First-principles data

Formula; System; Theory; Remark; Result
SiMe3(NMe2) adsorbed on Cu(100), with half a layer of Cl in fourfold hollows (c(2×2)); molecular adsorption, coverage 0.99 nm⁻²; r²SCAN+rVV10; not checked against measurements; adsorption energy (negative if bound) -0.58 eV
Al(CH3CH(CH2)CH3)2(acac) adsorbed on Al/Cu-terminated θ-CuAl2(101); acac: acetylacetonate; r²SCAN+rVV10//rev-vdW-DF2; the same calculation in rev-vdW-DF2 missed its lab check; "adsorption energy E_ads (negative = bound) -1.32 eV; formation energy w.r.t. Al(s) + CH4(g) + H2O(g) + H2(g) 8.45 eV"